Simulation summary

- InGaZnO4 (amorphous, low density, 5.24 g/cm³), O atom (bonded to 2 In and 2 Zn; 2.56 Å from the defect) at interstitial H (charge -1; as H on metal; nearest metals Zn at 1.6 Å, Zn at 1.7 Å, Ga at 2.7 Å, Zn at 3.1 Å and In at 3.1 Å): r2SCAN (remark: such values missed their lab check; a learned potential made the glass; usually not the lowest form at this charge; the sign means little, as η is near 1) quadrupole coupling C_Q of ¹⁷O -2.20 MHz, field-gradient asymmetry η 0.93